Crystal, Space group, Functional, Heat of formation [eV atom⁻¹]
YBiV2O8, I-4m2, r2SCAN+D3(BJ)-ATM, -2.72
LiCaP, P63/mmc, PBEsol, -1.04
TiTa2AlC2, P63/mmc, PET-MAD-S 1.6 (machine-learned potential), -0.79
ScAsS3Se, P1, PBEsol, -0.65